Simulation summary

When ordered CaHg0.5Zn0.5S2(110) surface in I-42m is calculated with r2SCAN+rVV10, the surface energy γ is 0.55 J/m².

When the (201) surface of BiSbS3 in Pnma is calculated with r2SCAN+rVV10, the surface energy γ is 0.34 J/m².

We ran r2SCAN+rVV10 on In3S(0001) surface in R-3m and found that its surface energy γ is 0.42 J/m².

When Sn6Se5(131) surface in C2/m is calculated with r2SCAN+rVV10, the surface energy γ is 0.35 J/m².

When spinel Cr2CuSe4(111) surface is calculated with r2SCAN, the surface energy γ is 0.80 J/m².

When BeZn3Te4(210) surface in P-43m is calculated with r2SCAN+rVV10, the surface energy γ is 0.58 J/m².

We ran r2SCAN on the (321) surface of Sc2Co in I4/mcm and found that its surface energy γ is 1.31 J/m².

We ran r2SCAN+rVV10 on RhSbS(210) surface in P213 and found that its surface energy γ is 1.60 J/m².

We ran r2SCAN+rVV10 on lead hexaselenohypodiphosphate(011) surface in P21/c and found that its surface energy γ is 0.27 J/m².

We ran r2SCAN on ordered In0.75Ga0.25P(110) surface in I-42m and found that its surface energy γ is 0.75 J/m².

We ran r2SCAN on Nb8K3O10F4(001) surface in P4mm and found that its surface energy γ is 0.21 J/m².

We ran r2SCAN on TmScB2O6(10-17) surface in R-3 and found that its surface energy γ is 1.19 J/m².

We ran r2SCAN on Hf4O(110) surface in Cmce and found that its surface energy γ is 2.10 J/m².

When barium borophosphate(11-20) surface in P3221 is calculated with r2SCAN, the surface energy γ is 0.63 J/m².

When Mo7Ta(010) surface in Immm is calculated with r2SCAN, the surface energy γ is 3.04 J/m².

We ran r2SCAN on the (111) surface of Ca2HfO4 in Pbam and found that its surface energy γ is 1.20 J/m².